* single gas-phase pair of neutral F and Fe atoms, lowest-lying state found, classical elastic scattering, repulsive part of the interaction, Fe initially at rest, vs. F lab kinetic energy: scalar-relativistic r²SCAN (remark: not checked against measurements) nuclear stopping cross section at 134 eV 111 eV Å², nuclear stopping cross section at 402 eV 189 eV Å², nuclear stopping cross section at 1340 eV 315 eV Å², nuclear stopping cross section at 4021 eV 422 eV Å²
* single gas-phase pair of neutral Ni and Re atoms, lowest-lying state found, classical elastic scattering, repulsive part of the interaction, Re initially at rest, vs. Ni lab kinetic energy: scalar-relativistic r²SCAN (remark: not checked against measurements) nuclear stopping cross section at 132 eV 193 eV Å², nuclear stopping cross section at 395 eV 384 eV Å², nuclear stopping cross section at 1315 eV 753 eV Å², nuclear stopping cross section at 3946 eV 1280 eV Å²
* single gas-phase pair of neutral Tc and La atoms, lowest-lying state found, classical elastic scattering, repulsive part of the interaction, Tc initially at rest, vs. La lab kinetic energy: scalar-relativistic r²SCAN (remark: not checked against measurements) nuclear stopping cross section at 242 eV 587 eV Å², nuclear stopping cross section at 726 eV 1200 eV Å², nuclear stopping cross section at 2419 eV 2300 eV Å², nuclear stopping cross section at 7256 eV 3750 eV Å²
* single gas-phase pair of neutral Mn and Au atoms, lowest-lying state found, classical elastic scattering, repulsive part of the interaction, Mn initially at rest, vs. Au lab kinetic energy: scalar-relativistic r²SCAN (remark: not checked against measurements) nuclear stopping cross section at 459 eV 687 eV Å², nuclear stopping cross section at 1376 eV 1310 eV Å², nuclear stopping cross section at 4585 eV 2490 eV Å², nuclear stopping cross section at 13756 eV 4130 eV Å²
* single gas-phase pair of neutral Rh and Sb atoms, lowest-lying state found, classical elastic scattering, repulsive part of the interaction, Rh initially at rest, vs. Sb lab kinetic energy: scalar-relativistic r²SCAN (remark: not checked against measurements) nuclear stopping cross section at 218 eV 576 eV Å², nuclear stopping cross section at 655 eV 1130 eV Å², nuclear stopping cross section at 2183 eV 2100 eV Å², nuclear stopping cross section at 6550 eV 3450 eV Å²
* single gas-phase pair of neutral K and Y atoms, lowest-lying state found, classical elastic scattering, repulsive part of the interaction, K initially at rest, vs. Y lab kinetic energy: scalar-relativistic r²SCAN (remark: not checked against measurements) nuclear stopping cross section at 327 eV 612 eV Å², nuclear stopping cross section at 982 eV 1070 eV Å², nuclear stopping cross section at 3274 eV 1740 eV Å², nuclear stopping cross section at 9822 eV 2500 eV Å²
* single gas-phase pair of neutral Tc and Tl atoms, lowest-lying state found, classical elastic scattering, repulsive part of the interaction, Tl initially at rest, vs. Tc lab kinetic energy: scalar-relativistic r²SCAN (remark: not checked against measurements) nuclear stopping cross section at 148 eV 365 eV Å², nuclear stopping cross section at 444 eV 701 eV Å², nuclear stopping cross section at 1479 eV 1350 eV Å², nuclear stopping cross section at 4437 eV 2270 eV Å²
* single gas-phase pair of neutral Ag and Tl atoms, lowest-lying state found, classical elastic scattering, repulsive part of the interaction, Ag initially at rest, vs. Tl lab kinetic energy: scalar-relativistic r²SCAN (remark: not checked against measurements) nuclear stopping cross section at 289 eV 760 eV Å², nuclear stopping cross section at 868 eV 1490 eV Å², nuclear stopping cross section at 2895 eV 2850 eV Å², nuclear stopping cross section at 8684 eV 4810 eV Å²
* single gas-phase pair of neutral S and Os atoms, lowest-lying state found, classical elastic scattering, repulsive part of the interaction, Os initially at rest, vs. S lab kinetic energy: scalar-relativistic r²SCAN (remark: not checked against measurements) nuclear stopping cross section at 117 eV 114 eV Å², nuclear stopping cross section at 351 eV 218 eV Å², nuclear stopping cross section at 1169 eV 392 eV Å², nuclear stopping cross section at 3506 eV 603 eV Å²
* single gas-phase pair of neutral Na and Sn atoms, lowest-lying state found, classical elastic scattering, repulsive part of the interaction, Sn initially at rest, vs. Na lab kinetic energy: scalar-relativistic r²SCAN (remark: not checked against measurements) nuclear stopping cross section at 119 eV 117 eV Å², nuclear stopping cross section at 358 eV 212 eV Å², nuclear stopping cross section at 1194 eV 344 eV Å², nuclear stopping cross section at 3581 eV 489 eV Å²
* single gas-phase pair of neutral Li and Ba atoms, lowest-lying state found, classical elastic scattering, repulsive part of the interaction, Ba initially at rest, vs. Li lab kinetic energy: scalar-relativistic r²SCAN (remark: not checked against measurements) nuclear stopping cross section at 105 eV 24.3 eV Å², nuclear stopping cross section at 315 eV 36.8 eV Å², nuclear stopping cross section at 1051 eV 51.0 eV Å², nuclear stopping cross section at 3152 eV 60.4 eV Å²
* an isolated pair of neutral Ti and Tl atoms, lowest electronic state found, classical scattering by the repulsive part of the potential, Tl striking Ti at rest, by laboratory energy: scalar-relativistic r²SCAN (remark: not checked against measurements) nuclear stopping cross section at 527 eV 778 eV Å², nuclear stopping cross section at 1581 eV 1430 eV Å², nuclear stopping cross section at 5270 eV 2610 eV Å², nuclear stopping cross section at 15809 eV 4190 eV Å²
* single gas-phase pair of neutral Ca and Sc atoms, lowest-lying state found, classical elastic scattering, repulsive part of the interaction, Sc initially at rest, vs. Ca lab kinetic energy: scalar-relativistic r²SCAN (remark: not checked against measurements) nuclear stopping cross section at 189 eV 328 eV Å², nuclear stopping cross section at 567 eV 557 eV Å², nuclear stopping cross section at 1891 eV 908 eV Å², nuclear stopping cross section at 5674 eV 1230 eV Å²
* single gas-phase pair of neutral Ni and Au atoms, lowest-lying state found, classical elastic scattering, repulsive part of the interaction, Ni initially at rest, vs. Au lab kinetic energy: scalar-relativistic r²SCAN (remark: not checked against measurements) nuclear stopping cross section at 436 eV 681 eV Å², nuclear stopping cross section at 1307 eV 1320 eV Å², nuclear stopping cross section at 4356 eV 2510 eV Å², nuclear stopping cross section at 13068 eV 4240 eV Å²
* single gas-phase pair of neutral He and Os atoms, lowest-lying state found, classical elastic scattering, repulsive part of the interaction, Os initially at rest, vs. He lab kinetic energy: scalar-relativistic r²SCAN (remark: not checked against measurements) nuclear stopping cross section at 102 eV 6.93 eV Å², nuclear stopping cross section at 306 eV 11.2 eV Å², nuclear stopping cross section at 1021 eV 16.3 eV Å², nuclear stopping cross section at 3063 eV 19.6 eV Å²
* single gas-phase pair of neutral H and Cs atoms, lowest-lying state found, classical elastic scattering, repulsive part of the interaction, H initially at rest, vs. Cs lab kinetic energy: scalar-relativistic r²SCAN (remark: not checked against measurements) nuclear stopping cross section at 13285 eV 278 eV Å², nuclear stopping cross section at 39855 eV 370 eV Å², nuclear stopping cross section at 132851 eV 440 eV Å², nuclear stopping cross section at 398552 eV 426 eV Å²